At the r2SCAN on r2SCAN+rVV10 geometries level, a surface N atom (bonded to 2 H and Si, and to Al of the adsorbate; donating an H bond to N; 0.3 Å below the adsorbate-free surface's top heavy atom) beside the adsorbed product of the step N-H* + AlMe2(OiPr) → N-AlMe(OiPr)* + CH4 on α-cristobalite SiO2(101) with 4.9 NH2 per nm² (coverage 0.61 per nm²) (remark: one of several forms of this termination; the surface is metastable, as it has a lower form; the product may have lower forms) shows a Bader charge of N (ground state) of -1.71 e and a Bader charge of N (with the core hole, counting its charge) of -1.48 e.

At the r2SCAN on r2SCAN+rVV10 geometries level, an N atom (in C6H18N3Sn; bonded to 2 C and Sn; one of 3 alike) of the adsorbed product of the step O-H* + Sn(NMe2)4 → O-Sn(NMe2)3* + HNMe2 on OH/H-terminated Ge(100)-(2×1) (one of each per dimer, all OH on the same side of the dimer row) (surface coverage 0.78 nm⁻²) (remark: the product may have lower forms) shows a Bader charge of N (ground state) of -1.31 e, a Bader charge of N (with the core hole, counting its charge) of -1.19 e, an adsorbate's gain of Bader electrons with the core hole (which overstates the charge transfer) of 0.16 and a range of the initial-state N 1s shifts over the like atoms (highest less lowest) of 0.43 eV.